Q: What does DFT-HSE06 give for Cl(O) in tetragonal perovskite SrSnO₃ (Wyckoff position 4a (0, 0, 0.25))?
A: The ε(+/0) − E_v is 3.47 eV and the E_c − ε(+/0) is 0.01 eV.

Q: What does PBE0 give for Na on Ca's site next to Y on Ca's site in CaF2 [Fm-3m] (remark: the host may rearrange around Na_Ca–Y_Ca(-2))?
A: The ε(0/2−) − E_v is 9.64 eV.

Q: What does r2SCAN with HSE06 band edges give for Li(Sr) in monoclinic SrCa₅S₆ [C2/m]?
A: The ε(0/−) − E_v is 0.46 eV and the E_c − ε(0/−) is 2.97 eV.

Task: estimate the DFT-HSE06 result for Sr on Rb's site in Rb2WO4 [C2/m] (site 4i at 0.34 0 0.26).
Answer: ε(+/0) − E_v 5.34 eV, E_c − ε(+/0) 0.83 eV, ε(0/−) − E_v 6.03 eV and E_c − ε(0/−) 0.15 eV

Q: What does r2SCAN with HSE06 band edges give for interstitial F in NH4CsF2 [Pnma]?
A: The ε(+/0) − E_v is 2.30 eV, the E_c − ε(+/0) is 5.42 eV, the ε(0/−) − E_v is 2.85 eV and the E_c − ε(0/−) is 4.87 eV.

Task: estimate the DFT-HSE06 result for O vacancy in inverse spinel Zn2SnO4 [Imma] (site 8h at 0 0.02 0.23) (remark: further charges may be stable).
Answer: ε(2+/+) − E_v 2.00 eV, E_c − ε(2+/+) 0.82 eV, ε(+/0) − E_v 2.04 eV and E_c − ε(+/0) 0.77 eV

Q: What does DD-RSH-CAM give for F(O) in monoclinic KBaYSi₂O₇ [P2₁/c] (Wyck. 4e, frac. coords [0.26, 0.54, 0.63])?
A: The ε(+/−) − E_v is 6.96 eV and the E_c − ε(+/−) is 1.68 eV.

Task: estimate the DFT-HSE06 result for F(S) in tetragonal LiAg₂PS₄ [I4̄2m].
Answer: ε(+/−) − E_v 1.35 eV and E_c − ε(+/−) 1.41 eV